[transition-state theory on HSE06-D3(BJ)//r²SCAN+rVV10] Si(100)-(2×1), with one H on each dimer atom, carrying the product of Ru(dmbd)(CO)3 → Ru(dmbd)(CO)2* + CO, reaction Ru(dmbd)(CO)2* + H2 → RuH(CO)2(dmbd·H)* (and then RuC8H12O2 leaves to the gas), 1.18 nm² cell, gas at 10 Pa (remark: not checked against measurements; an approximate top, which may be no true saddle): activation energy of the reaction from the adsorbed state, from the local Arrhenius slope at 250 °C = 1.46 eV, log10 of the rate constant from the adsorbed state in s⁻¹ at 250 °C = -1.3, log10(k_rev/s⁻¹) at 250 °C = 4.7, base-10 logarithm of the reactive sticking coefficient, 250 °C = -13.9
[transition-state theory on HSE06-D3(BJ)//r²SCAN+rVV10] amorphous SiO2 with 4.1 OH/nm², reaction O-H* + Y(MeCp)3 → O-Y(MeCp)2* + MeCpH (Y(MeCp)3 = tris(methylcyclopentadienyl)yttrium) at a full inhibitor layer of (dimethylamino)trimethylsilane (bound by SiMe3(NMe2) + H* → SiC3H9* + C2H7N; 2.8 per nm²), supercell area 1.45 nm², p_gas = 10 Pa (remark: not checked against measurements; a spectator ligand has slipped on or left its metal; one patch of a glass that a learned potential made; the slab has a lower form; with estimated vibrations): activation energy of the reaction from the adsorbed state, from the local Arrhenius slope at 250 °C = 3.33 eV, log10 of the rate constant from the adsorbed state in s⁻¹ at 250 °C = -20.4, base-10 logarithm of the reactive sticking coefficient, 250 °C = -31.9